Computed values

## RbLiCl2 (rubidium lithium chloride) (P3121, no. 152)
PBE0 results
computed band gap: 7.20 eV